| Crystal | Space group | Case | Functional | Remark | Result |
|---|---|---|---|---|---|
| AgCuIn2Bi2(110) slab | F222, no. 22 | film thickness 4.8 Å | r2SCAN | - | electronic DOS in a window of about ±0.2 eV centered on the Fermi energy 0.229 states/eV per atom |
| BaMg2Ag4Zn(11-20) slab | R-3m, no. 166 | film thickness 6.9 Å | PBEsol | - | vacuum work function 3.40 eV |
| ScFe2Al4 | I4/mmm, no. 139 | Zn incorporated on the Al sublattice, 1/16 substitution | HSEsol | - | electronic DOS in a window of about ±0.4 eV centered on the Fermi energy 0.364 states/eV per atom; spin polarisation of the electronic states near the Fermi level -17.38 %; M_tot per cell 19.82 Bohr magnetons; maximum local spin moment 2.838 Bohr magnetons |
| B4AsP3 | P-43m, no. 215 | - | r²SCANh | - | median energy of optical excitations 6.828 eV |
| NiAs-type titanium(II) selenide | P63/mmc, no. 194 | W incorporated on the Ti sublattice, 1/18 substitution | PBEsol | - | electronic DOS in a window of about ±0.4 eV centered on the Fermi energy 0.621 states/eV per atom |
| BaSr2In3(101) slab | P4/mmm, no. 123 | film thickness 7.7 Å | optB88-vdW | - | vacuum work function 3.09 eV |
| WVS4 | Pmma | sheet, 2 layers | rev-vdW-DF2 | - | cleavage energy 0.43 J/m² |
| SrAg2In5(010) slab | Immm, no. 71 | film thickness 12.2 Å | PBEsol | - | vacuum work function 4.02 eV |
| Ba2SrAg6 | P-31m | neutral C interstitial, 27-atom cell, from the pure elements | HSE06 | doubtful: it includes the strain energy of another functional's geometry | defect formation energy 3.80 eV |
| RaAgPoF(100) slab | P4/nmm, no. 129 | film thickness 4.7 Å | N12 | - | calculated smallest direct gap 0.737 eV |
| CsCu4S3 | P4/mmm, no. 123 | - | PBEsol | - | electronic DOS in a window of about ±0.4 eV centered on the Fermi energy 0.508 states/eV per atom |
| Ge4C | - | (11-20) film, ~7 Å thick ({110} of the parent cubic lattice), outermost Ge replaced by Si | HSE06 | - | vacuum work function 4.98 eV |